compound & case & theory & remark & peak cross-section of the O K-edge absorption (1st of 2 peaks) [Mb] & peak cross-section of the O K-edge absorption (2nd of 2 peaks) [Mb] \\
\hline
low-density a-InGaZnO$_4$ (ρ = 4.75 g/cm³) & O atom (neighbours Ga at 1.85 Å (which has 4 O), In at 2.02 Å (5 O), Zn at 2.07 Å (4 O)), pristine structure from quench run 7, 1 eV line broadening, absolute energy scale set by the measured peak of ZnO & r²SCAN with a full core hole & not checked against measurements; a learned potential made the glass & 1.05 & 0.72 \\